First-principles data

[GGA-PBEsol] hydrogen-covered silicon (110), band of the bend of SiH bonded to three Si (4 modes per cell) at the reacting site before the step H* + H* → H2(g) (at two bonded surface atoms (Si-H and Si-H)), 1.3 nm² cell (remark: not checked against measurements; rough, from few k-points): in-plane infrared intensity I_x + I_y per cell = 1100 km/mol
[r²SCAN+rVV10//rev-vdW-DF2] SiCl3 transfer from adsorbed cyclo[CH(SiCl3)CHCHCHCH] to the Si-terminated C49-TiSi2(021) surface (axes a < c < b) to leave adsorbed Cp (remark: not checked against measurements): surface reaction energy ΔE, each adsorbate in its own cell = -0.14 eV
[RPBE//rev-vdW-DF2] CH2CNHCH adsorbed on Ru(0001) (remark: the same calculation in rev-vdW-DF2 missed its lab check): formation energy w.r.t. CH4(g) + NH3(g) + H2(g) = 4.39 eV
[HSE06-D3(BJ)//r²SCAN+rVV10] β-ZrF4(100) bearing one additional ZrF4 unit, reaction Zr(Me2amd)2* + F* + H(Me2amd)(g) → Zr(Me2amd)3* + HF(g) (Me2amd = N,N'-dimethylacetamidinate) at the added Zr atom (originally bonded to 6 F), 1.54 nm² cell (remark: not checked against measurements; a state may be metastable): energy change on ligand uptake = 0.82 eV
[HSE06 (partly with r²SCAN force constants) + T-matrix and Boltzmann transport] zinc blende GaP (F-43m), Y atom occupying a Ga lattice site (Y_{Ga}), neutral, 1e20 defects/cm³, 300 K, relaxation-time approximation (remark: the same calculation in r2SCAN missed its lab check; from a small supercell, whose images affect the defect strongly): vibrational frequency below which modes carry 50% of the phonon heat flux = 1.4 THz, phonon mean-free-path threshold below which 50% of heat conduction occurs = 280 nm
[r²SCAN+rVV10] cluster of 4 Zn atoms on the clean Ti termination of TiN(111), unreacted with the surface (remark: this method missed its lab check; a larger cell may hold a lower, longer shape; the slab's magnetism may be an artefact): energy of the heaped or upright form less the flat-lying form = 1.02 eV
[DD-PBE0] interstitial H in amorphous In-Ga-Zn oxide (In:Ga:Zn = 2:2:1), 168-atom sample no. 4 (remark: a learned potential made the glass; the activation energy is too high, to judge by measurements): long-range migration barrier from the lowest-energy site, charge state +1 = 1.32 eV
[r²SCAN] Mg segregant at the Ti-terminated Rh(111)/TiN(111) coincidence interface, most stable site, one solute atom per 1.00 nm², matched at 16:13 surface cells, rotated by 13.9°, TiN strained by -0.4% and -0.4% (remark: an idealized interface, with no sites tried inside the TiN): shortest Mg-Rh distance from the solute = 2.68 Å, Bader charge of the Mg solute = 1.61 e, Hirshfeld spin moment of the Mg solute = 0.00 μ_B, atomic volume of the Mg solute (Voronoi) = 14.3 Å3
[r²SCAN] sinoite (Si2N2O), H-vacancy pair (H_{i}–V_{N}), charge -2 (remark: such values missed their lab check; the frozen core may make Si's shifts 10 to 20% too large): initial-state Si 2p core-level shift ΔE_B with respect to the perfect crystal for the atom at 1.1 Å from the defect centre = -2.38 eV, initial-state Si 2p core-level shift ΔE_B with respect to the perfect crystal for the atom at 1.8 Å from the defect centre = -2.41 eV, initial-state Si 2p core-level shift ΔE_B with respect to the perfect crystal for the atom at 2.1 Å from the defect centre = -2.37 eV, initial-state Si 2p core-level shift ΔE_B with respect to the perfect crystal for the atom at 2.8 Å from the defect centre = -1.71 eV, initial-state Si 2p core-level shift ΔE_B with respect to the perfect crystal for the atom at 3.3 Å from the defect centre = -1.39 eV
[r²SCAN+rVV10] Mg and Ti co-doped wurtzite AlN (8.33% and 8.33% of cation sites, respectively), (0001) film at +3% biaxial strain, one quasi-random Al40Mg4Ti4N48 cell: average Bader charge per Al atom = 2.50 e, average Bader charge per Mg atom = 1.70 e, average Bader charge per Ti atom = 2.06 e, average Bader charge per N atom = -2.39 e
[RPBE//rev-vdW-DF2] Ni–ligand bond scission in Ni(CH3CH(CH3)NCHCNCH(CH3)CH3)* forming Ni* and CH3CH(CH3)NCHCNCH(CH3)CH3* on NiSi2(111) with Si termination (remark: no saddle, as the path falls straight to the products): energy barrier of the proposed pathway from the adsorbed reactant = 0.81 eV
[DD-r²SCAN] monoclinic HfO2, Sn atom occupying a Hf lattice site (Sn_{Hf}), net spin 0 μB at charge 0 and 1 μB at charge -1 (remark: one charge is never the lowest (negative U)): charge-state transition level (0/-1) referenced to the VBM = 5.36 eV, charge-state transition level (0/-1) under the CBM = 1.22 eV